formula, method, remark, reaction energy (each species adsorbed separately) [eV]
the reaction CCC(C)O* → CCO* + C2* on Mo(110), r²SCAN+rVV10//rev-vdW-DF2, not checked against measurements, -0.86